{"compound": "NbRhSi", "space_group": "Pnma", "system": "geometry optimized at the r²SCAN level, axis convention b < a < c", "method": "DFT-HSE06", "ballistic conductance per area (across the (111) plane) [×10¹⁵ S/m²]": 0.146}
{"compound": "La3Pd4", "space_group": "R-3", "system": "r2SCAN-relaxed structure", "method": "r²SCAN with spin–orbit coupling", "ballistic conductance per area (across the (0001) plane) [×10¹⁵ S/m²]": 0.386, "ballistic conductance per area (across the (10-10) plane) [×10¹⁵ S/m²]": 0.240, "ballistic conductance per area (across the (11-20) plane) [×10¹⁵ S/m²]": 0.241, "ballistic conductance per area (across the (10-11) plane) [×10¹⁵ S/m²]": 0.361}
{"compound": "LaPtGa", "space_group": "Pnma", "system": "geometry optimized at the r²SCAN level, axis convention b < a < c", "method": "DFT-PBEsol", "ballistic conductance per area (across the (001) plane) [×10¹⁵ S/m²]": 0.299, "ballistic conductance per area (across the (100) plane) [×10¹⁵ S/m²]": 0.325, "ballistic conductance per area (across the (010) plane) [×10¹⁵ S/m²]": 0.359, "ballistic conductance per area (across the (110) plane) [×10¹⁵ S/m²]": 0.368, "ballistic conductance per area (across the (101) plane) [×10¹⁵ S/m²]": 0.316, "ballistic conductance per area (across the (011) plane) [×10¹⁵ S/m²]": 0.352}
{"compound": "Pt5TlP", "space_group": "P4/mmm", "system": "r2SCAN-relaxed structure", "method": "LAK", "ballistic conductance per area (across the (001) plane) [×10¹⁵ S/m²]": 0.301, "ballistic conductance per area (across the (100) plane) [×10¹⁵ S/m²]": 0.237, "ballistic conductance per area (across the (110) plane) [×10¹⁵ S/m²]": 0.259, "ballistic conductance per area (across the (101) plane) [×10¹⁵ S/m²]": 0.282, "ballistic conductance per area (across the (111) plane) [×10¹⁵ S/m²]": 0.281}
{"compound": "Ta3Ge", "space_group": "I-4", "system": "r2SCAN-relaxed structure", "method": "LAK", "ballistic conductance per area (across the (001) plane) [×10¹⁵ S/m²]": 0.199, "ballistic conductance per area (across the (100) plane) [×10¹⁵ S/m²]": 0.232, "ballistic conductance per area (across the (110) plane) [×10¹⁵ S/m²]": 0.232, "ballistic conductance per area (across the (101) plane) [×10¹⁵ S/m²]": 0.208, "ballistic conductance per area (across the (111) plane) [×10¹⁵ S/m²]": 0.214}
{"compound": "BaZn2Si2", "space_group": "I4/mmm", "system": "r2SCAN structure", "method": "r²SCAN with spin–orbit coupling", "ballistic conductance per area (across the (001) plane) [×10¹⁵ S/m²]": 0.209, "ballistic conductance per area (across the (100) plane) [×10¹⁵ S/m²]": 0.287, "ballistic conductance per area (across the (110) plane) [×10¹⁵ S/m²]": 0.268, "ballistic conductance per area (across the (101) plane) [×10¹⁵ S/m²]": 0.278, "ballistic conductance per area (across the (111) plane) [×10¹⁵ S/m²]": 0.267}
{"compound": "FeB-type TiSi", "method": "r²SCAN with spin–orbit coupling", "remark": "not checked against measurements", "ballistic conductance per area (across the (001) plane) [×10¹⁵ S/m²]": 0.228, "ballistic conductance per area (across the (100) plane) [×10¹⁵ S/m²]": 0.233, "ballistic conductance per area (across the (010) plane) [×10¹⁵ S/m²]": 0.247, "ballistic conductance per area (across the (110) plane) [×10¹⁵ S/m²]": 0.241, "ballistic conductance per area (across the (101) plane) [×10¹⁵ S/m²]": 0.236, "ballistic conductance per area (across the (011) plane) [×10¹⁵ S/m²]": 0.245}
{"compound": "Cu5As2", "space_group": "Ibam", "system": "r2SCAN structure, axes c < a < b", "method": "DFT-HSE06", "ballistic conductance per area (across the (111) plane) [×10¹⁵ S/m²]": 0.508}
{"compound": "Pd3Bi2S2", "space_group": "I213", "system": "r2SCAN-relaxed structure", "method": "LAK", "ballistic conductance per area (across the (001) plane) [×10¹⁵ S/m²]": 0.250, "ballistic conductance per area (across the (110) plane) [×10¹⁵ S/m²]": 0.253, "ballistic conductance per area (across the (111) plane) [×10¹⁵ S/m²]": 0.259}
{"compound": "Li4RhH4", "space_group": "I4/m", "system": "r2SCAN structure", "method": "LAK", "ballistic conductance per area (across the (001) plane) [×10¹⁵ S/m²]": 0.422, "ballistic conductance per area (across the (100) plane) [×10¹⁵ S/m²]": 0.305, "ballistic conductance per area (across the (110) plane) [×10¹⁵ S/m²]": 0.298, "ballistic conductance per area (across the (101) plane) [×10¹⁵ S/m²]": 0.416, "ballistic conductance per area (across the (111) plane) [×10¹⁵ S/m²]": 0.399}
{"compound": "α-PtBi2", "system": "r2SCAN-relaxed structure, a < b < c", "method": "DFT-r2SCAN", "remark": "without dispersion, so weakly bound layers or chains may lie too far apart", "ballistic conductance per area (across the (111) plane) [×10¹⁵ S/m²]": 0.180}
{"compound": "NbPd2", "space_group": "Immm", "system": "r2SCAN-relaxed structure, a < b < c", "method": "DFT-HSE06", "ballistic conductance per area (across the (111) plane) [×10¹⁵ S/m²]": 0.974}
{"compound": "CaPtAl", "space_group": "Pnma", "system": "geometry optimized at the r²SCAN level, axis convention b < a < c", "method": "LAK", "ballistic conductance per area (across the (001) plane) [×10¹⁵ S/m²]": 0.290, "ballistic conductance per area (across the (100) plane) [×10¹⁵ S/m²]": 0.415, "ballistic conductance per area (across the (010) plane) [×10¹⁵ S/m²]": 0.611, "ballistic conductance per area (across the (110) plane) [×10¹⁵ S/m²]": 0.587, "ballistic conductance per area (across the (101) plane) [×10¹⁵ S/m²]": 0.370, "ballistic conductance per area (across the (011) plane) [×10¹⁵ S/m²]": 0.553}
{"compound": "YAu2Si2", "space_group": "I4/mmm", "method": "DFT-PBEsol", "remark": "not checked against measurements", "ballistic conductance per area (across the (001) plane) [×10¹⁵ S/m²]": 0.461, "ballistic conductance per area (across the (100) plane) [×10¹⁵ S/m²]": 0.436, "ballistic conductance per area (across the (110) plane) [×10¹⁵ S/m²]": 0.432, "ballistic conductance per area (across the (101) plane) [×10¹⁵ S/m²]": 0.450, "ballistic conductance per area (across the (111) plane) [×10¹⁵ S/m²]": 0.437, "ballistic conductance per area (mean over all planes) [×10¹⁵ S/m²]": 0.453}
{"compound": "Y3AlC3", "space_group": "Pmma", "system": "r2SCAN structure, axes b < a < c", "method": "DFT-PBEsol", "remark": "without dispersion, so weakly bound layers or chains may lie too far apart", "ballistic conductance per area (across the (111) plane) [×10¹⁵ S/m²]": 0.353}
{"compound": "LaRh", "space_group": "Cmcm", "system": "geometry optimized at the r²SCAN level, axis convention a < c < b", "method": "LAK", "ballistic conductance per area (across the (111) plane) [×10¹⁵ S/m²]": 0.273}